Calculated properties

gallium telluride, ultrathin sheet, +1% uniaxial strain in its plane, at right angles to a shortest lattice vector; PBEsol+D3(BJ); computed electronic band gap 1.61 eV
LuPdIn in P-62m; DFT (PBEsol); cell volume per atom 20.3 Å³ per atom